First-principles data

Formula & Space group & Theory & Remark & Formation energy [eV/atom] \\
\hline
MgCu$_{5}$ & Cmmm, orthorhombic & PBEsol & - & -0.02 \\
RuRhGa2 & P4/mmm & r2SCAN & - & -0.58 \\
Na$_{3}$Tl$_{2}$InO$_{6}$ & C2/m, monoclinic & r2SCAN+D3(BJ)-ATM & - & -1.47 \\
TiNbMo$_{2}$ & Fm$\bar{3}$m, cubic & optB88-vdW & doubtful: it includes the strain energy of another functional's geometry & -0.11 \\
CaRhP & P$\bar{6}$m2, hexagonal & r2SCAN & - & -1.08 \\
Cu2Ge4Sb5As & Cm & PET-OMat-S (machine-learned potential) & - & 0.07 \\
Sr$_{2}$IrSnN$_{2}$ & Pmmm, orthorhombic & SCAN+rVV10 & - & -0.59 \\
Ca2AuZn3 & R-3m & r2SCAN+SOC & - & -0.44 \\
NaCa$_{2}$AsO & P4/mmm, tetragonal & mBEEF & - & -1.82 \\
SrMgZn2 & R-3m & HSE06 & - & -0.14 \\
Ni5InP & P4/mmm & AM05 & - & -0.38 \\
InGaPSb & R3m, rhombohedral & r2SCAN+D3(BJ) & - & -0.15 \\
LiCdAlTe$_{3}$ & Cm, monoclinic & PBEsol & - & -0.56 \\
CdPb2I6 & C2/m & MS0 & doubtful: it includes the strain energy of another functional's geometry & -0.71 \\
TiNbSn$_{2}$As$_{2}$ & P4mm, tetragonal & SevenNet-0 (machine-learned potential) & - & -0.22 \\
InAlSb$_{2}$ & P3m1, trigonal & PBEsol & - & -0.07 \\
Ta$_{2}$WZrSe$_{8}$ & P3m1, trigonal & HSE06 & doubtful: it includes the strain energy of another functional's geometry & -0.92 \\
K2CdFCl3 & Immm & HSE06 & - & -1.96 \\
Co7Au & Fm-3m & r2SCAN+rVV10 & - & 0.12 \\
CaTa$_{2}$O$_{6}$ & P4/mmm, tetragonal & HSE06 & - & -3.08 \\
LaSc$_{5}$N$_{6}$ & P$\bar{3}$m1, trigonal & r2SCAN+SOC & - & -1.98 \\
BiGaTe$_{3}$ & Cmc2$_{1}$, orthorhombic & r2SCAN+D3(BJ) & - & -0.30 \\
HfZrN & Cmmm & r2SCAN & - & -1.37 \\
ZrRuZnIn & F$\bar{4}$3m, cubic & HSE06 & doubtful: it includes the strain energy of another functional's geometry & -0.31 \\
CoPd$_{2}$In$_{2}$ & P3m1, trigonal & WC & doubtful: it includes the strain energy of another functional's geometry & -0.13 \\
Cd$_{8}$SeTe$_{7}$ & P$\bar{4}$m2, tetragonal & PBEsol & - & -0.40 \\
RuCu$_{2}$Ag & F$\bar{4}$3m, cubic & TM & - & 0.51 \\
Ga2Al3 & R-3m & SevenNet-0 (machine-learned potential) & - & 0.01 \\
CaAuMnSi$_{2}$ & I$\bar{4}$m2, tetragonal & N12 & - & -0.42 \\
CsInS$_{2}$ & R$\bar{3}$m, rhombohedral & PBEsol & - & -0.91 \\
YPt2Ge2 & I4/mmm & r2SCAN+rVV10 & - & -0.89 \\
YRhAuAg & Pmmm, orthorhombic & r2SCAN & - & -0.59 \\